Relaxed structures from a DFT study of interstitial H near the interface of amorphous HfO2 on monolayer MoS2

They can include metastable forms and reference structures, such as a clean host or a free molecule. Learned potentials proposed many of the starting structures, and made any amorphous part.

A periodic cell (H9Hf46Mo16O96S32, charge -1), relaxed in r2SCAN+rVV10:
199
Lattice="12.6898 0 0 0 10.9897 0 0 0 19.6023" pbc="T T T"
S 1.372 1.514 1.508
S 4.521 1.512 1.519
S 7.691 1.506 1.491
S 10.893 1.517 1.512
S 6.107 4.243 1.514
S 9.308 4.228 1.51
S 12.486 4.231 1.517
S 1.38 6.983 1.499
S 4.515 7.012 1.541
S 7.693 6.988 1.485
S 10.893 6.972 1.465
S 2.97 9.758 1.496
S 6.107 9.76 1.526
S 9.303 9.77 1.476
S 12.496 9.754 1.45
S 2.943 4.245 1.555
Mo 9.288 0.594 3.043
Mo 12.477 0.574 3.047
Mo 9.292 6.079 3.033
Mo 1.377 8.828 3.031
Mo 7.707 8.826 3.034
Mo 10.905 8.821 3.001
Mo 2.94 0.587 3.072
Mo 6.117 0.594 3.073
Mo 1.362 3.325 3.11
Mo 4.537 3.333 3.092
Mo 7.707 3.335 3.056
Mo 10.891 3.337 3.083
Mo 2.952 6.082 3.093
Mo 6.12 6.084 3.064
Mo 12.475 6.077 3.053
Mo 4.536 8.838 3.089
S 9.316 9.716 4.541
S 1.339 1.472 4.63
S 4.53 1.496 4.641
S 7.707 1.507 4.619
S 10.865 1.479 4.619
S 6.136 4.258 4.625
S 9.289 4.263 4.618
S 12.463 4.269 4.642
S 1.36 7.01 4.621
S 4.55 7.001 4.641
S 7.718 7.006 4.599
S 10.87 7.004 4.569
S 2.935 9.742 4.628
S 6.143 9.745 4.631
S 12.479 9.715 4.568
S 2.962 4.25 4.665
H 9.019 10.091 6.68
H 11.236 7.406 6.995
O 2.477 1.999 7.23
H 9.019 3.377 7.159
O 12.058 2.545 7.34
O 11.881 10.625 7.277
H 6.286 5.396 7.422
O 12.118 7.478 7.38
O 9.134 10.769 7.355
O 6.703 6.267 7.541
Hf 10.717 1.166 7.559
O 1.574 4.727 7.614
O 3.626 6.584 7.613
O 5.311 3.836 7.777
O 4.288 9.751 7.817
O 8.943 2.773 7.917
O 1.887 9.737 7.965
Hf 3.078 0.471 8.321
O 5.15 1.047 8.251
Hf 3.577 4.692 8.265
Hf 1.031 2.815 8.353
O 10.998 4.947 8.351
Hf 12.643 9.251 8.424
O 7.549 8.942 8.472
Hf 0.083 5.781 8.573
Hf 3.237 8.175 8.639
Hf 6.572 2.549 8.653
Hf 5.958 10.171 8.846
O 1.282 7.469 9.06
O 7.48 0.638 9.244
O 1.021 1.069 9.303
Hf 7.187 7.01 9.257
O 9.094 6.394 9.428
O 10.687 8.817 9.412
Hf 9.082 10.029 9.409
O 10.453 0.685 9.451
O 2.961 3.161 9.58
O 7.457 4.357 9.551
Hf 9.59 4.36 9.622
O 5.278 8.043 9.568
O 0.578 4.219 9.914
O 3.672 5.525 10.139
O 3.151 0.135 10.319
O 12.168 6.514 10.441
O 0.435 9.66 10.372
O 5.923 2.499 10.513
O 11.102 3.154 10.588
O 3.042 8.251 10.772
O 8.425 8.511 10.846
O 5.77 10.537 10.776
Hf 10.197 7.319 10.948
O 8.535 2.613 11.016
O 6.484 6.185 11.081
Hf 1.147 0.49 11.209
Hf 0.862 7.886 11.196
Hf 10.296 1.531 11.343
Hf 4.597 6.917 11.304
O 8.859 10.902 11.316
Hf 7.079 1.028 11.43
Hf 2.89 3.96 11.446
O 10.237 5.304 11.385
Hf 6.818 4.124 11.547
Hf 12.183 4.645 11.648
Hf 4.014 10.141 11.86
O 1.499 5.432 11.953
O 1.765 2.267 12.104
O 11.626 8.228 12.133
O 12.027 0.712 12.206
O 4.847 4.242 12.253
O 5.236 8.562 12.463
O 2.065 10.234 12.506
Hf 8.267 9.275 12.768
O 4.531 0.588 13.041
O 6.823 2.406 13.031
O 8.179 4.643 13.014
O 9.273 7.362 12.978
O 3.739 6.531 13.145
O 1.487 7.877 13.051
O 7.129 10.856 13.187
O 9.805 1.665 13.316
O 12.303 3.565 13.358
O 9.958 9.804 13.525
O 12.184 6.119 13.617
O 2.762 3.992 13.687
Hf 1.78 6.054 13.996
Hf 11.059 7.903 14.074
Hf 11.206 0.336 14.178
Hf 1.311 2.522 14.209
O 6.01 5.931 14.159
Hf 8.516 2.986 14.277
Hf 5.034 7.736 14.322
Hf 4.623 4.449 14.425
Hf 8.045 6.255 14.371
O 7.194 8.283 14.372
Hf 1.597 9.466 14.42
Hf 5.878 0.858 14.452
O 12.235 9.536 14.586
O 1.631 0.524 14.707
O 3.574 9.095 14.805
O 4.769 2.493 15.112
Hf 11.559 4.748 15.139
O 9.976 6.131 15.115
O 12.347 1.826 15.3
O 0.93 4.543 15.337
O 1.415 7.504 15.386
O 7.498 1.765 15.536
O 10.132 3.281 15.467
O 7.765 4.501 15.489
O 3.432 5.789 15.475
O 5.755 10.252 15.648
O 10.132 0.513 15.804
O 9.836 8.7 15.887
O 2.216 2.541 16.199
O 11.97 6.63 16.29
O 5.265 7.771 16.339
O 7.844 6.891 16.453
O 5.279 4.475 16.604
Hf 7.117 8.87 16.57
O 1.665 9.629 16.615
Hf 3.922 9.48 16.825
Hf 1.325 0.656 17.018
Hf 11.2 2.096 17.013
O 3.5 0.497 17.132
Hf 4.244 2.468 17.084
O 11.785 4.137 17.138
Hf 10.156 7.094 17.085
Hf 0.819 7.741 17.233
O 8.057 10.522 17.21
Hf 1.183 3.985 17.31
Hf 7.19 5.056 17.312
O 12.035 0.109 17.36
Hf 3.787 5.969 17.444
Hf 10.227 10.178 17.363
Hf 7.742 1.55 17.507
O 1.578 5.927 17.848
O 3.081 7.884 17.803
O 11.576 8.445 17.924
O 5.81 1.619 17.95
O 0.419 2.261 18.056
O 7.864 3.44 18.128
O 3.224 4.002 18.055
O 5.682 9.36 18.134
O 9.739 1.263 18.195
O 9.16 5.663 18.23
O 8.916 8.471 18.245
O 5.663 6.097 18.502
H 9.536 4.855 18.599
H 5.891 10.2 18.567
H 1.657 0.012 18.823
H 5.817 6.953 18.923
H 8.757 8.246 19.167

A periodic cell (H9Hf46Mo16O96S32, charge +1), relaxed in r2SCAN+rVV10:
199
Lattice="12.6898 0 0 0 10.9897 0 0 0 19.6023" pbc="T T T"
S 7.625 1.431 1.532
S 6.043 4.164 1.547
S 1.306 6.919 1.539
S 7.634 6.924 1.522
S 10.822 6.903 1.513
S 2.889 9.69 1.542
S 9.224 9.7 1.53
S 12.417 9.681 1.509
S 1.291 1.44 1.574
S 4.454 1.436 1.565
S 10.819 1.444 1.566
S 2.876 4.168 1.58
S 9.24 4.155 1.56
S 12.411 4.167 1.559
S 4.444 6.936 1.561
S 6.038 9.689 1.557
Mo 2.876 0.516 3.125
Mo 6.046 0.52 3.112
Mo 9.214 0.524 3.094
Mo 12.395 0.499 3.105
Mo 1.293 3.262 3.142
Mo 4.47 3.259 3.126
Mo 7.636 3.261 3.097
Mo 10.823 3.269 3.13
Mo 2.884 6.009 3.118
Mo 6.053 6.011 3.088
Mo 9.222 6.01 3.077
Mo 12.406 6.009 3.094
Mo 10.827 8.748 3.051
Mo 1.303 8.754 3.084
Mo 4.464 8.764 3.11
Mo 7.631 8.754 3.076
S 7.641 6.932 4.636
S 10.799 6.93 4.619
S 9.234 9.643 4.593
S 12.402 9.639 4.621
S 1.269 1.408 4.67
S 4.466 1.427 4.685
S 7.631 1.436 4.664
S 10.791 1.415 4.67
S 2.898 4.183 4.694
S 6.066 4.192 4.657
S 9.217 4.194 4.66
S 12.399 4.203 4.682
S 1.299 6.931 4.661
S 4.483 6.929 4.659
S 2.874 9.663 4.669
S 6.062 9.669 4.666
H 9.004 10.125 6.711
H 11.282 7.413 7.002
H 9.017 3.377 7.134
O 2.463 1.967 7.188
O 12.075 2.574 7.338
O 11.912 10.668 7.309
H 6.314 5.4 7.434
O 12.165 7.499 7.386
O 9.151 10.804 7.381
O 3.629 6.633 7.547
Hf 10.732 1.198 7.574
O 1.591 4.742 7.593
O 6.683 6.292 7.56
O 5.338 3.857 7.758
O 4.307 9.745 7.838
O 8.973 2.814 7.927
O 1.911 9.721 7.976
Hf 3.613 4.744 8.197
Hf 3.081 0.456 8.301
O 5.144 1.065 8.26
Hf 1.069 2.826 8.312
O 11.063 4.987 8.346
Hf 12.663 9.276 8.431
O 7.55 8.989 8.48
Hf 0.138 5.823 8.555
Hf 6.564 2.564 8.68
Hf 3.283 8.155 8.679
Hf 5.964 10.21 8.859
O 1.327 7.473 9.103
O 7.476 0.675 9.274
O 1.045 1.096 9.294
Hf 7.187 7.066 9.251
O 9.106 6.441 9.386
O 10.689 8.864 9.408
Hf 9.08 10.079 9.432
O 10.445 0.729 9.475
O 3.013 3.198 9.504
O 7.466 4.371 9.551
Hf 9.598 4.418 9.558
O 5.275 8.036 9.608
O 0.705 4.25 9.972
O 3.625 5.621 10.055
O 3.145 0.106 10.305
O 12.168 6.544 10.42
O 0.471 9.665 10.373
O 5.909 2.54 10.544
O 11.108 3.205 10.527
O 5.763 10.57 10.794
Hf 10.199 7.366 10.917
O 3.069 8.231 10.871
O 8.431 8.554 10.857
O 8.509 2.645 11.055
O 6.557 6.219 11.087
Hf 1.149 0.49 11.183
Hf 0.896 7.879 11.212
Hf 10.26 1.614 11.322
Hf 2.789 4.046 11.317
O 10.224 5.336 11.345
Hf 4.637 6.816 11.374
O 8.843 10.952 11.358
Hf 7.043 1.054 11.495
Hf 6.837 4.161 11.536
Hf 12.163 4.702 11.585
Hf 4.015 10.069 11.802
O 1.772 2.303 12.039
O 1.483 5.59 11.952
O 4.808 4.477 12.14
O 11.651 8.295 12.085
O 12.009 0.763 12.177
O 5.332 8.546 12.434
O 2.068 10.253 12.515
Hf 8.228 9.32 12.776
O 8.231 4.615 13.037
O 9.333 7.378 12.958
O 4.468 0.498 13.066
O 6.76 2.459 13.064
O 1.449 7.928 13.127
O 9.789 1.741 13.341
O 12.263 3.538 13.273
O 3.77 6.595 13.267
O 7.083 10.888 13.252
O 2.723 4.08 13.58
O 12.141 6.126 13.563
O 9.932 9.826 13.567
Hf 1.774 6.132 14.004
Hf 11.085 8.006 14.005
Hf 11.192 0.381 14.091
Hf 1.313 2.62 14.079
O 6.081 5.985 14.147
Hf 8.388 2.914 14.298
Hf 5.181 7.847 14.325
Hf 4.583 4.583 14.375
Hf 8.139 6.222 14.36
O 7.369 8.214 14.403
Hf 1.613 9.542 14.403
O 12.28 9.673 14.494
Hf 5.63 0.802 14.581
O 1.652 0.609 14.652
O 3.496 8.897 14.837
O 4.785 2.68 15.015
Hf 11.513 4.713 14.959
O 10.147 6.236 15.14
O 0.846 4.553 15.221
O 12.359 1.782 15.31
O 5.812 9.834 15.404
O 7.857 4.488 15.493
O 3.285 5.741 15.544
O 1 7.517 15.488
O 7.392 1.677 15.594
O 10.162 3.278 15.572
O 10.168 0.462 15.807
O 10.182 8.601 15.942
O 2.176 2.662 16.064
O 4.155 0.531 16.185
O 5.287 7.615 16.39
O 7.967 6.825 16.486
O 5.318 4.553 16.596
Hf 7.172 8.734 16.57
O 1.823 9.86 16.645
Hf 1.19 0.866 16.701
Hf 4.081 9.538 16.71
O 11.791 5.315 16.925
Hf 10.999 2.013 16.976
Hf 4.203 2.479 17.033
O 8.118 10.394 17.133
Hf 1.233 4.223 17.197
Hf 10.359 6.865 17.167
Hf 7.246 5.002 17.324
Hf 10.258 10.098 17.334
O 12.085 0.139 17.441
Hf 3.917 6.043 17.444
Hf 1.123 7.931 17.369
Hf 7.646 1.447 17.561
O 0.078 2.692 17.778
O 3.198 8.022 17.832
O 1.709 6.075 17.868
O 11.87 8.09 17.879
O 5.748 1.681 18.038
O 7.992 3.332 18.007
O 3.182 4.08 17.962
O 5.755 9.393 18.063
O 9.687 1.119 18.21
O 2.68 1.222 18.173
O 9.153 5.633 18.342
O 9.209 8.387 18.27
O 5.77 6.007 18.569
H 5.964 10.16 18.611
H 9.49 4.861 18.812
H 2.388 1.517 19.046
H 5.968 6.715 19.192
H 9.031 8.236 19.204

A periodic cell (H9Hf46Mo16O96S32, net moment 1 μB), relaxed in r2SCAN+rVV10:
199
Lattice="12.6898 0 0 0 10.9897 0 0 0 19.6023" pbc="T T T"
H 0.589 10.285 0.308
S 12.486 9.759 1.328
S 7.612 1.441 1.507
S 1.303 1.468 1.52
S 4.447 1.452 1.526
S 10.794 1.462 1.526
S 2.865 4.184 1.545
S 6.028 4.181 1.517
S 9.218 4.172 1.524
S 12.393 4.179 1.518
S 1.288 6.916 1.484
S 4.438 6.949 1.531
S 7.614 6.932 1.505
S 10.792 6.924 1.494
S 2.907 9.709 1.495
S 6.033 9.7 1.536
S 9.212 9.7 1.524
Mo 12.399 0.525 3.035
Mo 1.299 8.774 2.998
Mo 2.866 0.533 3.084
Mo 6.032 0.532 3.086
Mo 9.202 0.533 3.066
Mo 1.281 3.275 3.1
Mo 4.454 3.274 3.092
Mo 7.619 3.272 3.068
Mo 10.805 3.281 3.091
Mo 2.865 6.024 3.076
Mo 6.034 6.021 3.067
Mo 9.201 6.011 3.059
Mo 12.386 6.024 3.051
Mo 10.772 8.732 3.085
Mo 4.454 8.777 3.081
Mo 7.607 8.764 3.064
S 12.399 9.656 4.541
S 1.255 1.42 4.63
S 7.619 1.448 4.636
S 10.791 1.423 4.625
S 6.046 4.199 4.631
S 9.201 4.192 4.634
S 12.386 4.215 4.64
S 4.455 6.94 4.632
S 7.62 6.936 4.617
S 10.779 6.912 4.614
S 1.279 6.96 4.602
S 2.843 9.672 4.618
S 6.037 9.683 4.647
S 9.197 9.659 4.591
S 4.447 1.441 4.652
S 2.876 4.2 4.655
H 8.994 10.12 6.68
H 11.263 7.425 6.971
H 9.029 3.395 7.149
O 2.493 2.024 7.207
O 12.07 2.567 7.321
O 11.903 10.652 7.251
H 6.3 5.412 7.423
O 12.143 7.504 7.361
O 9.154 10.786 7.36
Hf 10.732 1.185 7.54
O 6.712 6.286 7.547
O 1.599 4.754 7.602
O 3.648 6.61 7.623
O 5.334 3.861 7.779
O 4.314 9.785 7.808
O 8.958 2.8 7.916
O 1.91 9.771 7.957
Hf 3.105 0.508 8.307
O 5.176 1.078 8.251
Hf 1.045 2.842 8.326
Hf 3.602 4.716 8.263
O 11.023 4.976 8.337
Hf 12.663 9.28 8.393
O 7.573 8.963 8.471
Hf 0.108 5.809 8.559
Hf 3.259 8.212 8.626
Hf 6.599 2.576 8.65
Hf 5.985 10.197 8.839
O 1.302 7.502 9.051
O 7.505 0.661 9.246
O 1.045 1.101 9.285
Hf 7.211 7.029 9.255
O 10.482 0.701 9.438
O 9.121 6.416 9.419
O 10.714 8.831 9.403
Hf 9.11 10.045 9.401
O 2.985 3.18 9.568
O 7.483 4.388 9.553
Hf 9.617 4.384 9.603
O 5.304 8.074 9.566
O 0.593 4.243 9.89
O 3.715 5.534 10.149
O 3.174 0.165 10.312
O 0.445 9.694 10.348
O 12.205 6.531 10.442
O 5.957 2.524 10.516
O 11.132 3.174 10.573
O 3.065 8.277 10.755
O 8.451 8.522 10.845
O 5.796 10.559 10.773
Hf 10.225 7.336 10.934
O 8.568 2.636 11.008
O 6.509 6.211 11.089
Hf 1.173 0.506 11.179
Hf 0.886 7.928 11.167
Hf 10.321 1.552 11.317
Hf 4.627 6.956 11.291
O 8.888 10.915 11.311
Hf 7.114 1.048 11.42
Hf 2.957 3.974 11.433
O 10.27 5.323 11.374
Hf 6.859 4.148 11.55
Hf 12.214 4.656 11.627
Hf 4.045 10.174 11.85
O 1.528 5.406 11.957
O 1.804 2.284 12.082
O 11.653 8.252 12.124
O 12.06 0.745 12.196
O 4.899 4.237 12.273
O 5.248 8.588 12.48
O 2.078 10.224 12.478
Hf 8.278 9.283 12.757
O 4.549 0.607 13.05
O 6.875 2.419 13.037
O 8.216 4.666 13.029
O 9.3 7.379 12.986
O 1.527 7.866 13.024
O 3.777 6.535 13.134
O 7.149 10.863 13.175
O 9.826 1.678 13.3
O 12.327 3.56 13.362
O 9.972 9.818 13.524
O 12.216 6.136 13.642
O 2.807 4.005 13.674
Hf 1.812 6.055 13.979
Hf 11.203 0.341 14.133
Hf 1.347 2.579 14.131
Hf 11.083 7.926 14.056
O 6.048 5.942 14.188
Hf 8.559 3.005 14.28
Hf 5.05 7.736 14.327
Hf 5.92 0.875 14.443
Hf 4.666 4.454 14.436
Hf 8.083 6.274 14.39
O 7.212 8.306 14.39
Hf 1.627 9.436 14.373
O 12.279 9.574 14.548
O 1.736 0.524 14.657
O 3.581 9.086 14.83
O 4.816 2.492 15.13
O 10.026 6.158 15.132
Hf 11.594 4.764 15.165
O 12.473 1.739 15.348
O 0.964 4.547 15.314
O 1.394 7.518 15.369
O 7.551 1.775 15.535
O 10.213 3.255 15.459
O 7.841 4.518 15.509
O 3.463 5.811 15.468
O 5.733 10.288 15.661
O 10.219 0.518 15.814
O 9.965 8.698 15.878
O 2.293 2.579 16.099
O 12.021 6.535 16.405
O 5.27 7.785 16.356
O 7.882 6.924 16.474
O 5.318 4.494 16.596
Hf 7.107 8.883 16.58
O 1.667 9.662 16.639
Hf 1.307 0.705 16.704
Hf 3.923 9.5 16.839
Hf 11.253 2.077 17.036
Hf 4.261 2.446 17.092
Hf 10.207 7.098 17.108
O 11.863 4.073 17.154
Hf 0.859 7.711 17.236
O 8.106 10.513 17.162
O 3.366 0.515 17.291
Hf 1.256 3.971 17.283
Hf 7.228 5.061 17.325
O 12.104 0.109 17.431
Hf 3.836 5.976 17.439
Hf 10.287 10.171 17.354
Hf 7.771 1.541 17.504
O 1.661 5.908 17.841
O 3.092 7.903 17.796
O 5.824 1.549 17.914
O 11.654 8.451 17.937
O 0.577 2.2 18.007
O 3.28 3.984 18.045
O 7.845 3.424 18.142
O 5.68 9.421 18.134
O 9.771 1.266 18.189
O 9.202 5.641 18.215
O 9.002 8.497 18.255
O 5.7 6.091 18.508
H 5.873 10.287 18.524
H 9.578 4.856 18.631
H 5.864 6.9 19.009
H 8.885 8.342 19.198

A periodic cell (H9Hf46Mo16O96S32, net moment 1 μB), relaxed in r2SCAN+rVV10:
199
Lattice="12.6898 0 0 0 10.9897 0 0 0 19.6023" pbc="T T T"
S 7.533 1.377 1.538
S 5.944 4.115 1.534
S 10.715 6.846 1.54
S 1.205 6.857 1.53
S 4.349 6.88 1.548
S 7.539 6.875 1.527
S 2.789 9.63 1.535
S 12.307 9.626 1.532
S 1.194 1.373 1.561
S 4.354 1.376 1.55
S 10.719 1.385 1.588
S 2.77 4.109 1.565
S 9.141 4.111 1.558
S 12.309 4.108 1.555
S 5.945 9.633 1.564
S 9.113 9.647 1.588
Mo 12.306 0.447 3.114
Mo 2.775 0.462 3.112
Mo 5.944 0.467 3.107
Mo 9.105 0.482 3.121
Mo 1.197 3.197 3.128
Mo 4.366 3.205 3.104
Mo 7.533 3.211 3.09
Mo 10.719 3.221 3.129
Mo 2.783 5.949 3.099
Mo 12.313 5.95 3.093
Mo 5.951 5.956 3.079
Mo 9.116 5.952 3.089
Mo 1.207 8.688 3.077
Mo 4.365 8.708 3.101
Mo 7.513 8.692 3.097
Mo 10.729 8.684 3.079
S 5.956 4.136 4.64
S 1.211 6.868 4.648
S 4.378 6.869 4.641
S 7.531 6.867 4.637
S 10.705 6.861 4.63
S 9.125 9.585 4.611
S 12.318 9.582 4.62
S 1.185 1.356 4.668
S 4.364 1.377 4.665
S 7.516 1.394 4.667
S 10.7 1.372 4.676
S 2.8 4.127 4.669
S 9.111 4.136 4.659
S 12.31 4.146 4.669
S 2.776 9.606 4.652
S 5.948 9.62 4.668
H 8.996 10.129 6.674
H 11.313 7.463 6.876
H 8.989 3.41 7.128
O 2.514 2.085 7.219
O 12.047 2.603 7.342
O 12.153 7.547 7.348
O 11.912 10.712 7.263
H 6.303 5.432 7.411
O 9.162 10.779 7.371
Hf 10.708 1.221 7.515
O 1.602 4.79 7.602
O 6.721 6.299 7.559
O 3.655 6.626 7.66
O 5.347 3.886 7.801
O 4.325 9.828 7.808
O 8.935 2.833 7.912
O 1.916 9.823 7.953
Hf 3.123 0.561 8.301
O 5.2 1.11 8.258
Hf 1.033 2.881 8.313
Hf 3.605 4.725 8.264
O 11.027 5.022 8.317
Hf 12.665 9.323 8.369
Hf 0.114 5.853 8.539
O 7.594 8.976 8.488
Hf 6.62 2.605 8.646
Hf 3.256 8.261 8.599
Hf 6.007 10.219 8.825
O 1.3 7.548 9.041
O 7.524 0.679 9.262
O 1.055 1.143 9.281
Hf 7.236 7.039 9.252
O 10.466 0.739 9.431
O 9.148 6.453 9.426
O 10.74 8.856 9.419
Hf 9.133 10.061 9.404
O 5.326 8.102 9.546
O 2.986 3.196 9.583
O 7.506 4.427 9.561
Hf 9.639 4.424 9.583
O 0.572 4.276 9.857
O 3.761 5.52 10.168
O 3.183 0.209 10.311
O 0.443 9.748 10.331
O 12.229 6.559 10.45
O 5.985 2.551 10.523
O 11.14 3.203 10.567
O 3.077 8.322 10.716
O 5.808 10.573 10.764
O 8.479 8.539 10.866
O 8.573 2.659 11.017
Hf 10.253 7.361 10.954
O 6.524 6.234 11.098
Hf 0.884 7.989 11.141
Hf 1.183 0.543 11.159
Hf 4.646 7.005 11.232
Hf 10.328 1.585 11.305
O 8.912 10.931 11.332
Hf 7.13 1.062 11.411
Hf 3.025 3.966 11.445
O 10.286 5.346 11.37
Hf 6.899 4.17 11.551
Hf 12.238 4.679 11.608
Hf 4.06 10.213 11.837
O 1.564 5.357 11.946
O 1.824 2.295 12.093
O 11.674 8.295 12.143
O 12.064 0.772 12.201
O 4.953 4.201 12.307
O 5.235 8.606 12.479
O 2.088 10.243 12.454
Hf 8.306 9.305 12.762
O 4.563 0.664 13.022
O 9.335 7.401 13.018
O 1.57 7.867 12.976
O 6.911 2.433 13.061
O 8.248 4.687 13.057
O 3.8 6.511 13.07
O 7.152 10.871 13.174
O 9.841 1.723 13.297
O 12.35 3.584 13.368
O 12.238 6.152 13.578
O 9.976 9.823 13.598
O 2.845 3.997 13.697
Hf 1.866 6.047 13.928
Hf 11.212 0.361 14.116
Hf 1.359 2.59 14.12
Hf 11.145 7.944 14.105
O 6.087 5.954 14.186
Hf 8.58 3.03 14.303
Hf 5.018 7.704 14.289
Hf 1.663 9.444 14.326
Hf 5.933 0.93 14.413
Hf 4.715 4.45 14.431
Hf 8.111 6.308 14.395
O 7.216 8.334 14.386
O 12.331 9.609 14.523
O 1.738 0.534 14.655
O 3.624 9.144 14.801
Hf 11.639 4.84 15.113
O 4.812 2.504 15.151
O 10.034 6.197 15.165
O 12.462 1.735 15.344
O 1 4.59 15.311
O 1.531 7.521 15.3
O 10.258 3.336 15.437
O 3.549 5.859 15.423
O 7.887 4.579 15.546
O 7.535 1.831 15.581
O 5.721 10.376 15.67
O 10.14 0.642 15.754
O 10.157 8.775 15.996
O 2.263 2.568 16.103
O 12.059 6.765 16.213
O 5.291 7.82 16.309
O 7.961 7.05 16.549
Hf 7.029 8.936 16.511
O 5.362 4.532 16.595
O 1.692 9.659 16.63
Hf 1.261 0.694 16.689
Hf 3.932 9.545 16.816
Hf 11.236 2.188 16.984
Hf 4.239 2.418 17.1
O 11.88 4.197 17.126
Hf 10.267 7.112 17.146
Hf 1.07 7.682 17.188
O 3.33 0.526 17.292
Hf 1.269 3.967 17.27
Hf 10.15 10.374 17.323
O 8.036 10.515 17.268
O 12.047 0.049 17.391
Hf 7.263 5.126 17.355
Hf 3.905 5.94 17.42
Hf 7.704 1.606 17.554
O 3.156 7.895 17.743
O 1.751 5.886 17.778
O 5.779 1.56 17.965
O 0.493 2.213 17.954
O 3.298 3.968 18.021
O 9.743 1.381 18.134
O 5.654 9.41 18.118
O 7.787 3.472 18.182
O 9.232 5.665 18.226
O 11.992 7.937 18.307
O 9.488 8.619 18.412
O 5.726 6.137 18.498
H 5.863 10.227 18.593
H 9.582 4.938 18.757
H 5.855 6.882 19.098
H 11.891 8.388 19.157
H 9.189 8.55 19.326
